[PBEsol+DMFT] NiPtLi12 (P2/m, monoclinic): computed band gap = 0.00 eV
[rVV10] Pt2PdSe6 (P-31m, trigonal): mean atomic volume = 21.5 Å³/atom
[HSEsol] (100)-oriented Pd6CuZn2 surface (Fmmm, orthorhombic), slab thickness = 4.0 Å (remark: doubtful: it includes the strain energy of another functional's geometry): surface energy per unit area = 1.70 J m-2
[PBEsol] CaLaCo4Ge4 (P4/mmm), Y substituting for La, 1 in 4: substitution energy E_sub = -0.19 eV
[HISS] MgMn2SnO6 (R3, rhombohedral): computed energy gap between occupied and unoccupied states = 1.745 eV, max. atomic spin moment ms = 4.288 μB
[HSE06] RuPtAl2 (P4/mmm), Ni substituting for Pt, 1 in 8: density of states within about 0.4 eV of the Fermi energy = 0.124 states/eV per atom
[PBEsol] IrPd7 (Fm-3m, cubic): density of states within about 0.4 eV of the Fermi energy = 1.617 states/eV per atom
[HISS+SOC] (100)-oriented MgAuZn2 surface (I4/mmm, tetragonal), slab thickness = 10.1 Å: density of states within about 0.2 eV of the Fermi energy = 0.248 states/eV per atom